First-principles data

harmonic transition-state theory on rev-vdW-DF2 run on the reaction CH2OH* → CHOH* + H* on Ru(0001) precovered with 3.9 O per nm², 1.02 nm² cell (remark: this method missed its lab check on clean surfaces' barriers) finished: lg(k_fwd/s⁻¹) at 200 °C = 9.6, lg(k_fwd/s⁻¹) at 300 °C = 10.2, lg(k_fwd/s⁻¹) at 400 °C = 10.6, log10 of the site-normalized backward rate constant in s⁻¹ at unit coverages, 300 °C = 7.6